Simulation summary

alpha-Si3N4 (P31c), Gd incorporated on the Si sublattice, on the 6c site with 4 N neighbours at a mean 1.74 Å / HSE06 / minimum Gd–N interatomic distance in charge state -5 2.15 angstrom / gadolinium displacement from the lattice site in the -5 charge state 0.93 angstrom
Si2CN4 (Aea2), Gd incorporated on the C sublattice / DD-RSH-CAM / minimum Gd–N interatomic distance in charge state -1 2.01 angstrom / gadolinium displacement from the lattice site in the -1 charge state 1.78 angstrom